DFT results

- Zn2HgS3 in R3m, #160, (11-20) face, 7.8 Å thick layer: r2SCAN surface energy 0.3 J/m²
- VTa3 in Fm-3m, #225, (110) face, 6.8 Å thick layer: PBEsol surface energy 2.6 J/m²
- PdPtFe3Mn in Pmm2, #25, (110) face, 8.5 Å thick layer: r2SCAN+rVV10 (remark: doubtful: it includes the strain energy of another functional's geometry) surface energy 2.1 J/m²
- beryllium oxide in P6_3/m, #176, (0001) face, 8.3 Å thick layer: LDA (remark: doubtful: it includes the strain energy of another functional's geometry) surface energy 1.5 J/m²